First-principles data

otherwise bare InAs(110), reaction Ga(CH3)2* → GaCH3* + CH3* (decomposition of an adsorbed fragment; the group's CH3 moves to a surface In atom that is bonded to its site, and its Ga atom bonds to a surface As atom that is two bonds from its site) at two bonded surface atoms (In-CH3 and As-Ga(CH3)2), in-plane supercell area 1.57 nm² / transition-state theory on HSE06-D3(BJ)//r²SCAN+rVV10 (remark: r2SCAN+rVV10 missed its lab check on barriers) / log10 of the rate constant of crossing the barrier in s⁻¹ (400 °C) 5.0 / log10 of the rate constant of crossing the barrier in s⁻¹ (550 °C) 6.4 / log10 of the rate constant of crossing the barrier in s⁻¹ (700 °C) 7.4
Zn$_2$SnO$_4$ (P$_{4122}$), with 12.5% of Sn replaced by Mo (1.5 × 10^21 cm^-3), periodically doped with neutral impurities, r2SCAN cell parameters from before doping, excluding SOC / LAK on r²SCAN geometries (remark: not checked against measurements) / shift of the valence band edge on doping (aligned at the host's cores) -0.012 eV / spectral weight kept by the valence band edge 97 % / share of the valence band edge on Mo 0.3 % / spin splitting of the valence band edge (minority minus majority) 0.016 eV / shift of the conduction band edge on doping (aligned at the host's cores) 0.150 eV / spectral weight kept by the conduction band edge 94 %
amorphous In-Zn oxide (In:Zn = 2:1), O atom (bonded to 2 In and 2 Zn; 2.90 Å from the defect) at interstitial H (charge -1; as H on metal; nearest metals Zn at 1.7 Å, In at 2.1 Å, In at 3.0 Å, Zn at 3.3 Å and In at 3.9 Å) / DFT (r2SCAN) (remark: not checked against measurements; a learned potential made the glass; usually not the lowest form at this charge; without the cell's charged background, about 0.2 eV higher per unit of positive charge; with the core hole its sign may differ) / initial-state O 1s binding-energy shift (relative to its element's mean in the defect-free film) -0.09 eV / initial-state O 1s binding-energy shift (relative to the same atom without the defect) 0.07 eV
rutile SnO2 (P42/mnm), Ga on Sn's site, charge +1, no free-carrier scattering, 1e20 defects/cm³ / r²SCAN + T-matrix and Boltzmann transport (remark: this method missed its lab check on dopants that give free carriers; the defect's scattering is probably a little low) / mean phonon-defect scattering rate (1.5 THz) 2.4 ns⁻¹ / mean phonon-defect scattering rate (2 THz) 9.6 ns⁻¹ / mean phonon-defect scattering rate (3 THz) 67 ns⁻¹ / mean phonon-defect scattering rate (4 THz) 69 ns⁻¹ / mean phonon-defect scattering rate (6 THz) 100 ns⁻¹ / mean phonon-defect scattering rate (8 THz) 99 ns⁻¹
the second transition state in the aqueous cleavage of the Si-O bond of Si(OSiH3)(OH)2-OSiH3 (a cluster model of SiO2) by HF2⁻, 2 further explicit waters, etchant at 1 mol/L, associative path; at this point: H transfer / ωB97M-V/SMD//B3LYP-D4 / Si-O Wiberg bond order (bond to the leaving group) 0.43 / intrinsic atomic orbital charge on the central Si 1.91 e / intrinsic atomic orbital charge on the leaving O -0.91 e
bare, unpassivated (10$\bar{1}$0) AlN, Co atom (in C12H10Co2O6; bonded to 5 C, and to Al of the surface) of reacted dicobalt hexacarbonyl tert-butylacetylene (rearranged), surface concentration Γ = 0.59 nm⁻² / r²SCAN on r²SCAN+rVV10 geometries (remark: other products may be lower) / Bader charge of Co (ground state) 0.22 e
monoclinic ZrO$_2$, Ni replacing Zr, total spin moment of 1 μB in the -1 charge state and 2 μB in the -2 charge state / r²SCAN + one-dimensional multiphonon theory with HSE06 coupling (remark: other routes probably dominate; such values missed their lab check badly, and real capture can be far faster) / direct multiphonon capture cross-section at 300 K (electron capture at charge -1) 1.3e-24 cm²
N on O's site with added H near the interface of amorphous Al2O3 on β-Ga2O3(-201), site 1.1 Å deep in the β-Ga$_2$O$_3$ layer from interface 1 / TASK (remark: one site in one model; a metastable level in HSE06; the passivant doesn't stay bonded at the defect; includes a wider rearrangement of the stack; its depth differs with its charge; the same calculation in HSE06 missed its lab check) / transition level above valence band of β-Ga2O3 (+2/+1) 0.80 eV